Simulation summary

Crystal & Space group & Functional & Remark & Formation energy referenced to the Pm3̄m phases of RhAl and PdAl [meV atom⁻¹] \\
\hline
intermetallic PdRh₂Al₃ & P3̄m1, #164 & DFT-LDA & doubtful: the cell and its end members may not have kept one structure & 45.36 \\